Calculated properties

Crystal & System & Theory & Remark & Charge state with minimum formation energy at the GaN VBM [e] & q(E$_{F}$ = E$_{CBM}$), GaN [e] \\
\hline
a Ga dangling bond (backed by three N) near the interface of SiO2 on the polar faces of GaN & 0.7 Å into the GaN from interface 1, the Ga face, (0001), of GaN against SiO2 & HISS & one site in one model; shallow levels aren't counted & 1 & 0.00 \\